DFT results

MoCl5* → MoCl4* + Cl* on Mo(321) precovered with 7.2 CH3/nm², 1.11 nm² surface supercell
functional: RPBE//rev-vdW-DF2
remark: the layer rearranges into a higher form than its reference, and a lower one may exist; the search may have missed a lower arrangement of the layer; the clean surface's value is doubtful
change in apparent activation energy relative to the clean surface, both measured from the gas phase: 5.76 eV

intermediate in the insertion reaction WF6 + SiHCl → W(SiHClF)F5 in the gas phase, on the singlet surface but off the reaction path, with the old bonds as well as the new
functional: r²SCAN-D4//ωB97X-D3(BJ)
remark: not checked against measurements
enthalpy relative to the separated reactants at 298 K: -56.6 kJ mol⁻¹